Relaxed structures from a DFT study of As on Ga's site at the perfect screw dislocation in GaAs (F-43m)

They can include metastable forms and reference structures, such as a clean host or a free molecule. Learned potentials proposed many of the starting structures, and made any amorphous part.

The defect in the dipole's cell (As289Ga287), relaxed in r2SCAN:
576
Lattice="21.2493 -19.6576 2.0034 20.655 19.6576 -2.0062 0 0 16.0337" pbc="T T T"
Ga 30.106 10.239 -0.962
As 13.844 9.332 -0.766
Ga 13.84 6.879 -0.689
As 27.773 9.478 -0.744
As 25.465 6.186 -0.555
Ga 16.157 10.169 -0.609
Ga 23.125 10.261 -0.565
As 16.156 12.626 -0.576
Ga 25.429 13.56 -0.588
As 18.512 6.121 -0.51
Ga 20.822 6.963 -0.487
As 20.811 9.418 -0.532
As 23.114 12.717 -0.505
Ga 18.464 13.472 -0.479
Ga 18.542 3.669 -0.363
As 18.435 15.925 -0.328
Ga 20.735 16.782 -0.293
Ga 40.708 0.395 0.042
As 20.653 19.23 -0.021
Ga 5.785 0.479 0.114
As 25.702 -3.662 0.377
Ga 14.125 -2.956 0.38
Ga 28.005 -2.793 0.407
Ga 30.021 0.553 0.373
As 5.685 2.919 0.385
Ga 35.971 3.603 0.447
As 33.667 2.727 0.63
Ga 8.002 3.689 0.617
As 11.855 -3.881 0.693
As 8.007 6.154 0.728
As 30.395 -6.998 0.802
Ga 11.812 -6.296 0.776
Ga 31.286 6.959 0.919
As 10.334 9.389 0.968
As 31.291 9.417 0.991
As 9.46 -6.964 1.125
Ga 32.732 -6.312 1.112
As 32.738 -3.872 1.111
Ga 10.329 6.928 1.054
As 28.94 6.258 1.228
Ga 12.667 10.154 1.195
As 12.727 2.781 1.325
Ga 28.953 3.835 1.308
Ga 26.615 10.286 1.303
As 15.018 6.087 1.365
As 17.325 9.375 1.415
As 24.297 9.456 1.425
As 26.615 12.746 1.37
Ga 14.984 13.441 1.413
Ga 7.039 -2.768 1.53
Ga 15.032 3.629 1.514
As 21.993 6.155 1.526
Ga 17.333 6.919 1.469
Ga 24.304 6.999 1.456
Ga 19.638 10.215 1.472
As 19.625 12.67 1.522
Ga 21.935 13.514 1.523
As 4.737 -3.639 1.589
Ga 35.005 -2.946 1.569
As 26.665 2.906 1.586
As 10.711 -0.568 1.658
As 19.714 2.849 1.679
Ga 22.016 3.699 1.67
As 21.896 15.966 1.683
Ga 12.946 0.366 1.914
Ga 26.614 0.438 1.91
As 17.506 -0.455 2.02
As 34.809 -0.51 1.976
As 24.346 -0.397 1.984
Ga 37.156 0.348 2.038
Ga 2.276 0.436 2.01
Ga 19.799 0.402 1.97
As 6.955 -0.334 2.098
As 19.998 -16.812 2.303
Ga 22.302 -15.959 2.313
As 22.208 -3.693 2.282
Ga 17.575 -2.905 2.271
Ga 24.511 -2.835 2.322
As 22.28 -13.504 2.447
As 19.927 -6.99 2.438
Ga 22.237 -6.145 2.44
As 15.273 -3.752 2.401
As 37.148 2.798 2.405
Ga 4.531 3.728 2.407
Ga 17.623 -12.747 2.498
Ga 24.591 -12.669 2.515
As 17.621 -10.288 2.546
As 24.59 -10.21 2.541
Ga 19.934 -9.447 2.491
Ga 15.282 -6.206 2.539
As 15.307 -13.588 2.602
As 26.91 -6.916 2.589
As 29.279 -3.693 2.567
Ga 10.612 -2.913 2.613
Ga 26.904 -9.373 2.667
As 9.175 3.009 2.72
Ga 12.967 -9.475 2.765
As 12.971 -7.026 2.776
Ga 29.255 -6.166 2.765
Ga 32.473 3.647 2.77
As 32.477 6.111 2.85
Ga 30.101 0.618 2.999
Ga 30.112 10.25 3.048
As 31.604 -2.798 3.058
Ga 9.074 0.605 3.067
As 11.523 6.103 3.127
As 33.924 -7.053 3.164
Ga 8.289 -6.097 3.193
Ga 11.524 3.636 3.225
As 30.124 3.031 3.273
Ga 13.842 6.912 3.327
Ga 27.784 7.011 3.289
As 13.834 9.374 3.251
As 27.784 9.468 3.278
As 8.315 -3.627 3.365
Ga 16.154 10.187 3.4
Ga 23.122 10.253 3.444
As 16.143 12.643 3.435
Ga 25.426 13.551 3.413
As 18.506 6.11 3.498
As 25.47 6.187 3.454
Ga 20.818 6.955 3.519
As 20.809 9.411 3.475
As 23.113 12.709 3.501
Ga 18.455 13.482 3.531
As 36.213 -3.761 3.553
As 16.22 2.807 3.578
Ga 18.531 3.654 3.646
Ga 25.496 3.731 3.575
Ga 38.516 -2.907 3.693
Ga 3.541 -2.833 3.652
As 23.191 2.887 3.691
As 18.419 15.937 3.684
Ga 20.722 16.791 3.72
As 27.931 -0.32 3.879
As 38.436 -0.458 3.964
As 3.382 -0.395 3.995
As 20.968 -0.425 3.996
Ga 16.266 0.369 3.962
Ga 23.247 0.438 3.972
Ga 40.732 0.4 4.009
As 20.628 19.239 4
As 13.938 -0.485 4.065
Ga 5.65 0.438 4.077
Ga 33.773 0.359 4.149
As 23.477 -16.773 4.291
Ga 18.809 -16.012 4.338
As 18.745 -3.728 4.288
Ga 21.046 -2.874 4.257
Ga 18.766 -6.181 4.436
As 25.743 -3.633 4.367
Ga 14.08 -2.929 4.387
Ga 28.063 -2.744 4.439
As 5.708 2.907 4.394
As 18.794 -13.551 4.481
As 25.76 -13.476 4.525
Ga 21.108 -12.703 4.46
As 21.106 -10.244 4.497
Ga 23.421 -9.4 4.53
As 16.457 -7.021 4.527
As 23.421 -6.941 4.466
Ga 35.969 3.633 4.472
Ga 16.459 -9.476 4.567
Ga 25.737 -6.092 4.551
As 31.569 -0.581 4.601
Ga 14.146 -12.759 4.652
Ga 28.074 -12.658 4.693
As 14.148 -10.307 4.718
As 28.076 -10.204 4.696
As 11.745 -3.662 4.679
As 33.665 2.795 4.676
Ga 7.997 3.832 4.677
As 30.405 -6.975 4.84
Ga 11.76 -6.146 4.776
As 7.988 6.255 4.75
Ga 30.404 -9.433 4.922
Ga 31.285 6.942 4.923
As 10.338 9.415 4.979
As 31.289 9.403 4.994
As 9.452 -6.944 5.141
Ga 32.736 -6.234 5.112
Ga 10.335 6.954 5.059
As 32.734 -3.778 5.15
Ga 12.655 10.218 5.211
As 28.963 6.167 5.255
Ga 26.605 10.291 5.305
As 12.721 2.731 5.362
Ga 28.965 3.7 5.386
As 15.015 6.069 5.367
As 17.325 9.373 5.418
As 24.294 9.449 5.433
As 26.6 12.743 5.379
Ga 14.973 13.461 5.428
Ga 35.064 -2.899 5.548
Ga 7.059 -2.81 5.504
Ga 15.03 3.604 5.529
As 21.989 6.155 5.532
Ga 17.33 6.914 5.476
Ga 24.301 6.991 5.465
Ga 19.639 10.215 5.477
As 19.629 12.672 5.524
Ga 21.941 13.519 5.527
As 4.744 -3.654 5.588
As 26.649 2.919 5.598
Ga 9.039 0.553 5.672
As 19.714 2.848 5.682
Ga 22.018 3.701 5.671
As 21.908 15.974 5.682
Ga 19.783 0.399 5.942
Ga 26.761 0.478 5.87
As 17.502 -0.465 5.965
As 35.113 -0.471 5.984
As 6.831 -0.389 6.027
As 24.452 -0.381 5.988
Ga 37.364 0.384 6.036
Ga 12.852 0.325 6.129
Ga 2.27 0.437 6.053
As 20 -16.81 6.304
Ga 22.304 -15.962 6.313
As 22.23 -3.682 6.29
Ga 17.566 -2.912 6.263
Ga 24.54 -2.825 6.318
Ga 22.246 -6.137 6.448
As 15.266 -3.762 6.381
As 37.19 2.821 6.404
Ga 4.528 3.728 6.388
As 22.286 -13.506 6.452
Ga 17.627 -12.734 6.51
Ga 24.597 -12.663 6.523
As 24.593 -10.207 6.549
Ga 19.939 -9.438 6.502
As 19.934 -6.981 6.45
Ga 15.279 -6.215 6.533
As 15.314 -13.565 6.623
As 17.626 -10.276 6.558
As 26.908 -6.92 6.596
As 29.232 -3.627 6.578
As 9.17 2.868 6.65
Ga 12.962 -9.481 6.739
Ga 26.911 -9.381 6.672
As 12.961 -7.026 6.722
Ga 29.226 -6.091 6.769
Ga 10.61 -3.016 6.826
Ga 32.429 3.643 6.816
As 32.459 6.11 6.871
Ga 31.546 -2.895 7.121
As 10.696 -0.591 7.082
As 31.678 -0.46 7.122
As 11.508 6.1 7.126
Ga 30.107 10.236 7.053
As 33.894 -6.969 7.2
Ga 8.268 -6.106 7.213
Ga 11.48 3.637 7.197
As 13.836 9.359 7.232
Ga 13.836 6.898 7.318
Ga 27.774 7.025 7.264
As 27.776 9.471 7.27
As 8.271 -3.649 7.404
As 30.12 2.879 7.382
Ga 16.153 10.183 7.403
As 16.148 12.639 7.433
Ga 25.429 13.559 7.427
As 18.514 6.12 7.505
As 25.469 6.18 7.46
Ga 20.825 6.962 7.528
As 20.813 9.418 7.483
Ga 23.126 10.26 7.45
As 23.114 12.717 7.51
Ga 18.459 13.477 7.534
As 36.186 -3.745 7.576
As 16.246 2.809 7.591
Ga 25.49 3.724 7.61
Ga 38.497 -2.9 7.709
Ga 3.557 -2.825 7.652
As 23.182 2.886 7.696
Ga 18.544 3.668 7.652
As 18.429 15.931 7.681
Ga 20.732 16.784 7.719
Ga 23.234 0.435 7.939
As 38.444 -0.455 8.032
As 3.481 -0.382 8.007
As 20.938 -0.421 7.986
As 27.798 -0.377 7.988
Ga 16.431 0.374 7.964
Ga 33.84 0.363 7.978
Ga 40.727 0.402 8.05
As 20.657 19.232 7.994
As 14.189 -0.508 8.052
Ga 5.785 0.481 8.129
As 23.47 -16.769 8.302
Ga 18.833 -15.987 8.346
As 18.732 -3.721 8.29
Ga 21.036 -2.869 8.254
Ga 18.756 -6.176 8.442
As 25.704 -3.655 8.392
Ga 14.125 -2.957 8.395
As 5.686 2.921 8.4
As 18.809 -13.535 8.487
As 25.764 -13.473 8.536
Ga 21.119 -12.696 8.464
As 21.111 -10.241 8.504
Ga 23.423 -9.402 8.538
As 16.444 -7.014 8.536
As 23.415 -6.947 8.477
Ga 28.011 -2.796 8.48
Ga 29.976 0.592 8.464
Ga 35.989 3.63 8.47
Ga 16.449 -9.471 8.576
Ga 25.728 -6.108 8.56
Ga 8.002 3.691 8.633
Ga 14.13 -12.744 8.665
Ga 28.071 -12.633 8.736
As 14.126 -10.28 8.727
As 28.077 -10.182 8.721
As 11.855 -3.882 8.71
As 33.687 2.774 8.663
As 8.009 6.158 8.742
As 30.406 -6.94 8.836
Ga 11.813 -6.297 8.792
Ga 30.408 -9.407 8.932
Ga 31.287 6.963 8.938
As 10.336 9.397 8.98
As 31.292 9.42 9.009
As 9.46 -6.966 9.141
Ga 10.329 6.935 9.067
Ga 32.713 -6.13 9.178
Ga 12.667 10.17 9.197
As 32.701 -3.649 9.252
As 12.727 2.779 9.338
Ga 28.953 3.852 9.347
As 28.939 6.271 9.254
Ga 26.616 10.284 9.316
As 15.02 6.084 9.365
As 17.324 9.378 9.424
As 24.297 9.454 9.44
As 26.615 12.745 9.384
Ga 14.982 13.448 9.429
Ga 7.038 -2.769 9.546
Ga 15.032 3.627 9.522
As 21.994 6.153 9.541
Ga 17.333 6.92 9.481
Ga 24.306 6.997 9.47
Ga 19.637 10.216 9.485
As 19.624 12.671 9.533
Ga 21.933 13.514 9.537
As 4.736 -3.639 9.604
Ga 35.028 -2.917 9.594
As 26.666 2.911 9.611
As 10.711 -0.569 9.675
As 19.715 2.848 9.694
Ga 22.018 3.697 9.684
As 21.891 15.966 9.697
Ga 12.946 0.365 9.93
Ga 26.601 0.442 9.927
As 17.508 -0.455 10.035
As 34.923 -0.479 9.995
As 24.336 -0.396 10.002
Ga 2.28 0.437 10.025
Ga 19.801 0.401 9.982
As 6.951 -0.335 10.114
Ga 37.236 0.381 10.055
As 20.005 -16.806 10.316
Ga 22.308 -15.954 10.327
As 22.199 -3.692 10.296
Ga 17.578 -2.906 10.285
Ga 24.497 -2.836 10.33
As 15.275 -3.752 10.416
As 37.175 2.822 10.421
Ga 4.531 3.727 10.423
As 22.284 -13.499 10.462
Ga 17.631 -12.736 10.515
Ga 24.595 -12.664 10.531
Ga 19.937 -9.442 10.507
As 19.925 -6.987 10.454
Ga 22.234 -6.144 10.454
As 15.316 -13.567 10.62
As 17.624 -10.279 10.562
As 24.594 -10.205 10.558
As 26.912 -6.906 10.609
Ga 15.283 -6.205 10.555
As 29.264 -3.62 10.604
Ga 10.612 -2.914 10.629
Ga 26.907 -9.362 10.686
As 9.173 3.006 10.734
Ga 12.968 -9.473 10.782
As 12.972 -7.024 10.793
Ga 29.239 -6.092 10.78
Ga 32.478 3.656 10.795
As 32.477 6.118 10.873
Ga 29.996 0.645 11.007
Ga 9.071 0.602 11.082
As 11.524 6.097 11.138
Ga 30.112 10.253 11.066
As 33.922 -7.035 11.171
Ga 8.289 -6.098 11.209
Ga 11.523 3.632 11.238
As 13.844 9.349 11.241
Ga 31.564 -2.89 11.323
As 30.126 3.048 11.32
Ga 13.847 6.894 11.328
Ga 27.779 7.022 11.311
As 27.782 9.476 11.297
As 8.314 -3.628 11.381
Ga 16.155 10.182 11.413
As 16.149 12.639 11.445
Ga 25.425 13.55 11.428
As 18.504 6.111 11.511
As 25.467 6.192 11.473
Ga 20.817 6.955 11.533
As 20.807 9.411 11.489
Ga 23.121 10.252 11.459
As 23.111 12.708 11.515
Ga 18.458 13.48 11.546
As 36.224 -3.757 11.573
As 16.218 2.808 11.591
Ga 25.491 3.737 11.595
Ga 38.523 -2.906 11.711
Ga 3.538 -2.834 11.667
As 23.188 2.889 11.71
Ga 18.53 3.654 11.66
As 18.421 15.934 11.703
Ga 20.722 16.788 11.738
As 27.887 -0.325 11.924
As 38.463 -0.456 11.99
As 3.378 -0.396 12.014
As 20.963 -0.423 12.014
Ga 16.267 0.369 11.977
Ga 23.239 0.441 11.99
Ga 40.751 0.401 12.033
As 20.627 19.235 12.029
As 13.939 -0.485 12.081
Ga 5.647 0.435 12.095
Ga 33.89 0.376 12.12
As 23.478 -16.773 12.307
As 18.742 -3.727 12.306
Ga 21.041 -2.872 12.273
As 31.651 -0.562 12.35
Ga 18.829 -15.996 12.356
As 25.69 -3.642 12.394
Ga 14.082 -2.928 12.402
Ga 27.987 -2.764 12.44
As 5.705 2.902 12.411
As 18.803 -13.54 12.497
As 25.76 -13.478 12.541
Ga 21.114 -12.698 12.476
As 21.106 -10.241 12.513
Ga 23.42 -9.402 12.545
As 16.456 -7.02 12.545
As 23.411 -6.944 12.484
Ga 18.765 -6.18 12.454
Ga 35.985 3.635 12.49
Ga 16.46 -9.473 12.584
Ga 25.723 -6.1 12.567
Ga 14.147 -12.755 12.671
Ga 28.074 -12.661 12.708
As 14.148 -10.304 12.736
As 28.076 -10.209 12.711
As 11.747 -3.661 12.695
As 33.68 2.793 12.69
Ga 7.993 3.824 12.693
As 30.411 -6.977 12.842
Ga 11.761 -6.145 12.793
As 7.984 6.244 12.766
Ga 30.402 -9.433 12.934
Ga 31.281 6.948 12.942
As 10.34 9.39 12.987
As 31.289 9.408 13.013
Ga 10.332 6.937 13.072
As 9.452 -6.941 13.158
Ga 32.763 -6.303 13.167
As 32.813 -3.885 13.226
Ga 12.679 10.13 13.222
As 28.957 6.183 13.278
Ga 26.602 10.296 13.324
As 12.72 2.73 13.378
Ga 28.957 3.721 13.409
As 15.013 6.066 13.382
As 17.324 9.37 13.434
As 26.598 12.746 13.397
Ga 14.986 13.434 13.449
Ga 7.058 -2.811 13.52
Ga 15.029 3.602 13.545
As 21.986 6.157 13.549
Ga 17.329 6.91 13.492
Ga 24.296 6.995 13.482
As 24.291 9.451 13.45
Ga 19.639 10.213 13.494
As 19.63 12.67 13.54
Ga 21.942 13.517 13.544
As 4.742 -3.655 13.603
Ga 35.074 -2.954 13.593
As 26.643 2.932 13.62
Ga 9.038 0.551 13.688
As 19.711 2.85 13.699
Ga 22.014 3.703 13.689
As 21.909 15.972 13.7
Ga 26.737 0.493 13.902
As 17.499 -0.462 13.983
As 35.128 -0.511 13.989
As 6.829 -0.391 14.044
As 24.437 -0.377 14.013
Ga 19.78 0.4 13.961
Ga 12.852 0.325 14.145
Ga 2.268 0.434 14.076
Ga 37.371 0.373 14.054
As 20.008 -16.809 14.322
Ga 22.308 -15.962 14.332
As 22.213 -3.683 14.315
Ga 17.565 -2.909 14.282
Ga 24.515 -2.82 14.346
As 15.265 -3.761 14.399
As 37.193 2.809 14.422
Ga 4.525 3.72 14.406
As 22.285 -13.507 14.469
Ga 17.631 -12.733 14.527
Ga 24.595 -12.669 14.54
Ga 19.939 -9.438 14.52
As 19.931 -6.982 14.469
Ga 22.242 -6.139 14.467
As 15.317 -13.565 14.64
As 17.626 -10.276 14.576
As 24.587 -10.215 14.565
As 26.895 -6.941 14.608
Ga 15.28 -6.214 14.551
As 29.217 -3.671 14.564
Ga 26.904 -9.399 14.686
As 12.961 -7.024 14.74
As 9.169 2.864 14.667
Ga 12.962 -9.479 14.757
Ga 29.213 -6.13 14.768
Ga 10.61 -3.016 14.843
Ga 32.431 3.644 14.83
As 32.46 6.109 14.884
As 31.641 -0.608 14.955
Ga 31.555 -3.042 15.102
As 10.696 -0.591 15.098
As 11.507 6.094 15.145
As 33.942 -7.089 15.2
Ga 8.267 -6.105 15.231
Ga 11.479 3.633 15.216
Ga 27.769 7.034 15.285
As 8.271 -3.648 15.421
As 30.127 2.864 15.376
As 36.206 -3.769 15.609
As 16.243 2.814 15.612
Ga 25.482 3.731 15.629
Ga 38.505 -2.912 15.735
Ga 3.557 -2.827 15.67
As 23.177 2.889 15.715
Ga 33.786 0.308 15.922
As 3.481 -0.384 16.027
As 20.933 -0.42 16.007
As 27.805 -0.372 15.997
Ga 16.429 0.378 15.984
Ga 23.226 0.438 15.964
As 14.188 -0.506 16.07
As 38.422 -0.468 16.063
As 23.468 -16.773 16.322
As 18.728 -3.721 16.312
Ga 21.03 -2.868 16.28
Ga 18.835 -15.992 16.364
As 18.808 -13.539 16.504
Ga 21.117 -12.699 16.482
As 21.109 -10.244 16.521
As 23.414 -6.95 16.495
Ga 18.755 -6.177 16.462
As 25.757 -13.483 16.554
Ga 16.448 -9.472 16.594
Ga 23.421 -9.406 16.555
As 16.443 -7.015 16.555
Ga 25.729 -6.117 16.573
Ga 14.131 -12.747 16.683
As 14.126 -10.283 16.745
As 28.067 -10.204 16.735
Ga 28.065 -12.65 16.753
Ga 30.401 -9.454 16.941
